DFT results

HISS+SOC run on IrBiS (iridium bismuth sulfide) [#29], (100) surface, film 12.3 angstroms in thickness finished: electron affinity = 4.16 eV
r²SCAN+D3(BJ) run on NbSe₂IBr [#2], sheet, 2L finished: electron affinity = 4.12 eV
rev-vdW-DF2 run on PbHfO₃ (lead hafnium oxide) [#148], (112̄0) surface, film 8.5 angstroms in thickness finished: electron affinity = 2.92 eV
HSEsol run on VAlF₅ (vanadium aluminum fluoride) [#71], (001) surface, film 7.6 angstroms in thickness finished: electron affinity = 3.92 eV
AM05 run on BaCrO₄ (barium chromium oxide) [#141], (110) surface, film 8.3 angstroms in thickness finished: electron affinity = 3.86 eV
HSEsol run on Sn₄HfS₉Se [#8], sheet, 2L finished: electron affinity = 5.49 eV
DFT-PBEsol run on ZrHf₂SiC₄ [#156], (112̄0) surface, film 7.0 angstroms in thickness finished: electron affinity = 2.85 eV
DFT-HSE06 run on half-Heusler IrTiAs, (110) surface, film 6.2 angstroms in thickness finished: electron affinity = 4.08 eV
DFT-HSE06 run on CsMnInCl₆ (cesium manganese indium chloride) [#149], (112̄0) surface, film 6.5 angstroms in thickness finished: electron affinity = 3.51 eV
HSE12s+SOC run on HfPt3Se8 [C2/m], sheet, 1 layer (remark: doubtful: this k-mesh is coarse for a metal) finished: electron affinity = 4.45 eV
DFT-HSE06 run on SrTiN₂ (strontium titanium nitride) [#129], (100) surface, film 5.8 angstroms in thickness finished: electron affinity = 1.43 eV
optB86b-vdW run on Sn₂Pb₂SeTe₃ [#12], (100) surface, film 21.8 angstroms in thickness finished: electron affinity = 4.53 eV
WC run on Ga2Al2BAs5 [R3m], (11-20) surface, 5.8 Å film finished: electron affinity = 4.61 eV
mBEEF run on Hg₂CdSeO₆ [#2], (100) surface, film 11.9 angstroms in thickness finished: electron affinity = 5.63 eV
DFT-PBEsol run on CdZn₂Te₃ (cadmium zinc telluride) [#44], (010) surface, film 13.2 angstroms in thickness finished: electron affinity = 3.76 eV
r²SCAN+D4 run on wurtzite CdSe [#186], (101̄0) surface, film 7.5 angstroms in thickness finished: electron affinity = 4.23 eV; vs expt.: CdSe (hexagonal, P63mc): electron affinity 4.95 eV
DFT-PBEsol run on KRuTeO6 [P312], (11-20) surface, 10.4 Å film (remark: not the ground state; doubtful) finished: electron affinity = 5.68 eV
TM run on CaCl2, (101) film, about 14 Å thick, with I for the outermost Cl finished: electron affinity = 2.51 eV
BEEF-vdW run on AlGa₄N₂As₃ [#160], (112̄0) surface, film 3.7 angstroms in thickness finished: electron affinity = 3.65 eV
WC run on BiSbSeTe₂, Sn dopant on a Sb site in a sheet, 1/7 substitution finished: electron affinity = 4.77 eV
rev-vdW-DF2 run on BaAu₂P₄ (barium gold phosphide) [#70], (100) surface, film 4.9 angstroms in thickness finished: electron affinity = 3.68 eV
BEEF-vdW run on CaBiS2Cl [C2/m], (100) surface, 19.7 Å film finished: electron affinity = 4.31 eV
r²SCAN+rVV10 run on AgF₂ (silver fluoride) [#140], (100) surface, film 8.3 angstroms in thickness finished: electron affinity = 7.22 eV
HSEsol run on AsO2, P substituting for O (site 1 of 3) in a sheet, 1 in 16 (remark: doubtful) finished: electron affinity = 5.96 eV